When cubic ordered Mn₃Al₀.₅Ga₀.₅C (#225) is calculated with r2SCAN (remark: doubtful), the formation energy referenced to the Pm3̄m phases of Mn₃AlC and Mn₃GaC is 1.209 meV per atom.